Computed values

SrGaSbO5 (C2/c)
functional: r2SCAN shifted to the HSE06 gap
long-wavelength refractive index: 1.82
high-frequency dielectric constant: 3.30
real part of the complex refractive index at 589 nm: 1.84
birefringence Δn at long wavelengths: 0.032
double refraction for 589 nm light: 0.032
V-number: 41

CsK2InO3 (C2/m)
functional: r2SCAN shifted to the HSE06 gap
long-wavelength refractive index: 1.74
high-frequency dielectric constant: 3.04
real part of the complex refractive index at 589 nm: 1.79
birefringence Δn at long wavelengths: 0.051
double refraction for 589 nm light: 0.059
V-number: 22

NaTlPdF6 (P4_2nm)
functional: r2SCAN shifted to the HSE06 gap
long-wavelength refractive index: 1.63
high-frequency dielectric constant: 2.67
real part of the complex refractive index at 589 nm: 1.68
birefringence Δn at long wavelengths: 0.031
double refraction for 589 nm light: 0.025
V-number: 18

CuInI3Br (P1)
functional: r2SCAN+rVV10 shifted to the HSE06 gap
long-wavelength refractive index: 2.15
high-frequency dielectric constant: 4.62
real part of the complex refractive index at 589 nm: 2.30
birefringence Δn at long wavelengths: 0.071
double refraction for 589 nm light: 0.112
lowest photon energy with direct absorption coefficient α_dir ≥ 1 μm⁻¹: 2.51 eV

CoPdP2O7 (C2)
functional: r2SCAN+U shifted to the HSE06 gap
long-wavelength refractive index: 1.88
high-frequency dielectric constant: 3.55
real part of the complex refractive index at 589 nm: 1.97
birefringence Δn at long wavelengths: 0.282
double refraction for 589 nm light: 0.361
lowest photon energy with direct absorption coefficient α_dir ≥ 1 μm⁻¹: 2.77 eV

ordered Mg0.5Hg0.5S (P3m1)
functional: r2SCAN shifted to the HSE06 gap
long-wavelength refractive index: 2.34
high-frequency dielectric constant: 5.49
real part of the complex refractive index at 589 nm: 2.58
birefringence Δn at long wavelengths: 0.013
double refraction for 589 nm light: 0.002
lowest photon energy with direct absorption coefficient α_dir ≥ 1 μm⁻¹: 1.75 eV

CuAu2PS4 (P1)
functional: r2SCAN shifted to the HSE06 gap
long-wavelength refractive index: 2.81
high-frequency dielectric constant: 7.90
real part of the complex refractive index at 589 nm: 3.13
birefringence Δn at long wavelengths: 0.201
double refraction for 589 nm light: 0.195
lowest photon energy with direct absorption coefficient α_dir ≥ 1 μm⁻¹: 2.38 eV

Na2TaNbTe4 (P-6m2)
functional: r2SCAN+rVV10 shifted to the HSE06 gap
long-wavelength refractive index: 3.65
high-frequency dielectric constant: 13.3
real part of the complex refractive index at 589 nm: 3.20
birefringence Δn at long wavelengths: 0.842
double refraction for 589 nm light: 0.278
lowest photon energy with direct absorption coefficient α_dir ≥ 1 μm⁻¹: 1.09 eV

Y3GaSe6 (Cmc2_1)
functional: r2SCAN+rVV10 shifted to the HSE06 gap
long-wavelength refractive index: 2.62
high-frequency dielectric constant: 6.84
real part of the complex refractive index at 589 nm: 2.83
birefringence Δn at long wavelengths: 0.057
double refraction for 589 nm light: 0.070
lowest photon energy with direct absorption coefficient α_dir ≥ 1 μm⁻¹: 2.65 eV

LiZnNiF6 (P4_2nm)
functional: r2SCAN+U shifted to the HSE06 gap
long-wavelength refractive index: 1.69
high-frequency dielectric constant: 2.86
real part of the complex refractive index at 589 nm: 1.78
birefringence Δn at long wavelengths: 0.073
double refraction for 589 nm light: 0.124
V-number: 6.6

Y4NiMn3O12 (P-1)
functional: r2SCAN+U shifted to the HSE06 gap
long-wavelength refractive index: 2.40
high-frequency dielectric constant: 5.76
real part of the complex refractive index at 589 nm: 2.75
birefringence Δn at long wavelengths: 0.133
double refraction for 589 nm light: 0.506
lowest photon energy with direct absorption coefficient α_dir ≥ 1 μm⁻¹: 1.83 eV

FeIn2Te4 (I-42m)
functional: r2SCAN+rVV10 shifted to the HSE06 gap
long-wavelength refractive index: 2.90
high-frequency dielectric constant: 8.40
real part of the complex refractive index at 589 nm: 3.62
birefringence Δn at long wavelengths: 0.089
double refraction for 589 nm light: 0.179
lowest photon energy with direct absorption coefficient α_dir ≥ 1 μm⁻¹: 1.66 eV

CoSCl (C2/m)
functional: r2SCAN+rVV10 shifted to the HSE06 gap
long-wavelength refractive index: 2.71
high-frequency dielectric constant: 7.37
real part of the complex refractive index at 589 nm: 3.01
birefringence Δn at long wavelengths: 0.499
double refraction for 589 nm light: 0.638
lowest photon energy with direct absorption coefficient α_dir ≥ 1 μm⁻¹: 2.70 eV

Ba6Nb5S17 (P1)
functional: r2SCAN+rVV10 shifted to the HSE06 gap
long-wavelength refractive index: 3.53
high-frequency dielectric constant: 12.5
real part of the complex refractive index at 589 nm: 3.33
birefringence Δn at long wavelengths: 1.132
double refraction for 589 nm light: 0.965
lowest photon energy with direct absorption coefficient α_dir ≥ 1 μm⁻¹: 0.63 eV

Ca2TiO4 (P2_1/c)
functional: r2SCAN shifted to the HSE06 gap
long-wavelength refractive index: 1.88
high-frequency dielectric constant: 3.55
real part of the complex refractive index at 589 nm: 1.92
birefringence Δn at long wavelengths: 0.055
double refraction for 589 nm light: 0.059
V-number: 39

TlTi2Br6 (C2/m)
functional: r2SCAN+U+rVV10 shifted to the HSE06 gap
long-wavelength refractive index: 2.38
high-frequency dielectric constant: 5.64
real part of the complex refractive index at 589 nm: 1.98
birefringence Δn at long wavelengths: 0.910
double refraction for 589 nm light: 0.454
lowest photon energy with direct absorption coefficient α_dir ≥ 1 μm⁻¹: 0.81 eV

TlFeSbF6 (P1)
functional: r2SCAN+U shifted to the HSE06 gap
long-wavelength refractive index: 1.71
high-frequency dielectric constant: 2.92
real part of the complex refractive index at 589 nm: 1.74
birefringence Δn at long wavelengths: 0.062
double refraction for 589 nm light: 0.068
V-number: 29

juangodoyite Na2Cu(CO3)2
functional: r2SCAN shifted to the HSE06 gap
long-wavelength refractive index: 1.61
high-frequency dielectric constant: 2.59
real part of the complex refractive index at 589 nm: 1.63
birefringence Δn at long wavelengths: 0.163
double refraction for 589 nm light: 0.178
V-number: 36

CsReO2Cl4 (P2_1/c)
functional: r2SCAN shifted to the HSE06 gap
long-wavelength refractive index: 1.94
high-frequency dielectric constant: 3.77
real part of the complex refractive index at 589 nm: 2.07
birefringence Δn at long wavelengths: 0.073
double refraction for 589 nm light: 0.089
lowest photon energy with direct absorption coefficient α_dir ≥ 1 μm⁻¹: 2.67 eV

Cs2CeCd3F12 (R-3m)
functional: r2SCAN shifted to the HSE06 gap
long-wavelength refractive index: 1.47
high-frequency dielectric constant: 2.15
real part of the complex refractive index at 589 nm: 1.48
birefringence Δn at long wavelengths: 0.002
double refraction for 589 nm light: 0.001
V-number: 46

TiMnCoGe (F-43m)
functional: r2SCAN shifted to the HSE06 gap
long-wavelength refractive index: 4.67
high-frequency dielectric constant: 21.8
real part of the complex refractive index at 589 nm: 6.09
lowest photon energy with direct absorption coefficient α_dir ≥ 1 μm⁻¹: 1.50 eV
calculated offset of the absorption onset above the band gap: 0.29 eV
lowest photon energy with direct absorption coefficient α_dir ≥ 10 μm⁻¹: 1.94 eV

Tl3UGe2Se6 (C2/m)
functional: r2SCAN+rVV10 shifted to the HSE06 gap
long-wavelength refractive index: 3.45
high-frequency dielectric constant: 11.9
real part of the complex refractive index at 589 nm: 4.12
birefringence Δn at long wavelengths: 0.087
double refraction for 589 nm light: 0.316
lowest photon energy with direct absorption coefficient α_dir ≥ 1 μm⁻¹: 1.65 eV

KNaBi2Cl8 (P2/m)
functional: r2SCAN shifted to the HSE06 gap+SOC
long-wavelength refractive index: 1.95
high-frequency dielectric constant: 3.82
real part of the complex refractive index at 589 nm: 2.05
birefringence Δn at long wavelengths: 0.133
double refraction for 589 nm light: 0.175
V-number: 11

Rb2TaBr6 (Fm-3m)
functional: r2SCAN+rVV10 shifted to the HSE06 gap
long-wavelength refractive index: 2.15
high-frequency dielectric constant: 4.61
real part of the complex refractive index at 589 nm: 1.74
lowest photon energy with direct absorption coefficient α_dir ≥ 1 μm⁻¹: 1.38 eV
calculated offset of the absorption onset above the band gap: 0.27 eV
lowest photon energy with direct absorption coefficient α_dir ≥ 10 μm⁻¹: 1.39 eV